Calculated properties

Compound  Symmetry  Case  Theory  Remark  Result
Ag2HgGeS2Te2  Fmm2  -  DFT (PBEsol)  -  unit-cell edge length a 8.307 angstrom; lattice parameter b 8.676 angstrom; unit-cell edge length c 11.84 angstrom
Li2CaGe  Fm-3m  -  MS1  -  theoretical highest occupied to lowest unoccupied eigenvalue gap 0.142 eV
Ba2IrGaN  P4/mmm  -  r2SCAN meta-GGA  -  unit-cell edge length a 5.870 angstrom; unit-cell edge length c 3.748 angstrom
NbAu2  P6/mmm  Zn(Au) center, 1 out of 18  r2SCAN+SOC  doubtful: it includes the strain energy of another functional's geometry  ΔE_sub 0.00 eV